DFT results

We ran DFT-PBEsol on Pb2I3Br (P-3m1) (on the lattice of Ba2I3Br) (remark: doubtful: two programs disagree under PBEsol) and found that its electron band mass is 0.49 m_e. We ran DFT-r2SCAN on tetragonal magnesium copper tin selenide (MgCu2SnSe4) (I-4) (remark: doubtful: the gap is so narrow that the bands may be inverted) and found that its electron band mass is 0.06 m_e. When triclinic C26H18Se2 (P-1) (under 2 GPa pressure) is calculated with r2SCAN+D3(BJ) (remark: doubtful), the electron band mass is 6.34 m_e. When ZnSnAsP (I212121) (+2.4% uniaxial strain along [100]) is calculated with DFT-PBEsol (remark: doubtful: the gap is so narrow that the bands may be inverted), the electron band mass is 0.02 m_e. When rhombohedral lithium scandium oxide (LiScO2) (R-3m) is calculated with DFT-HSE06, the electron band mass is 0.58 m_e. When Ge6H22N2O6P2 (P21/c) is calculated with TASK, the electron band mass is 1.09 m_e. When monoclinic zirconium gallium fluoride (ZrGa2F8) (C2/m) is calculated with DFT-r2SCAN (remark: doubtful), the electron band mass is 3.58 m_e. We ran DFT-PBEsol on W3Se2Te4 (P3m1) (+1.6% uniaxial strain along [1-100]) and found that its electron band mass is 0.43 m_e. We ran DFT (LDA) on cubic Li6PO5Cl (F-43m) and found that its electron band mass is 0.60 m_e. We ran DFT-PBEsol on rhombohedral Hg2Mg3S4Se (R3m) (shear strain of +1.5% between the [11-20] and [0001] directions) and found that its electron band mass is 0.10 m_e. We ran r2SCAN+rVV10 on tetragonal zinc tin oxide (ZnSn3O4) (P4mm) and found that its electron band mass is 0.44 m_e. We ran DFT-PBEsol on tetragonal cesium sodium bromide (CsNaBr2) (P4/nmm) (biaxially strained by +1.5% in the (001) plane, cell otherwise fixed) and found that its electron band mass is 0.36 m_e.